Simulation summary

Ge2Lu2O5 (P-3m1) by r2SCAN -> threshold energy for strong absorption (10 per micrometer) 2.509 eV, reflectivity R(λ = 589 nm) 22.19 %, refractive index n (λ = 589 nm) 2.725, 589 nm extinction coefficient 0.363, refractive index n (λ = 193 nm) 1.962, 193 nm extinction coefficient 1.151
Ag7O12Pr (Im-3), +1.5% uniaxial strain along [110] by SevenNet-l3i5 (machine-learned potential) -> volume 12.9 Å^3/atom
In4Ga2Se5S (P3m1), at 6 GPa by rev-vdW-DF2 -> hole effective mass m_h* harmonically averaged over directions 0.255 m₀
AsCu2K4Sb (Amm2) by rev-vdW-DF2 -> electron effective mass 0.28 m₀